Calculated properties

r2SCAN predicts that CrCeN₂ (P2₁/c) has an average volume per atom of 12.3 A^3/atom.
r2SCAN gives ε-Ag<sub>3</sub>Sn a bulk modulus B<sub>0</sub> of 90 GPa.